Computed values

1. the third intermediate in the aqueous oxidation of the Cd-S bond of Cd(OH)(H2O)2-SH (a cluster model of CdS) by Br2, 3 further explicit waters, etchant at 1 mol/L, multistep oxidation; at this point: with the bond whole and a new group other than water on the metal after the oxidant has split: B3LYP-D4/C-PCM Cd-S distance (bond to the leaving group) 2.546 Å, Cd-Br distance (new bond) 2.600 Å, angle between the new bond and the bond to the leaving group 130 degrees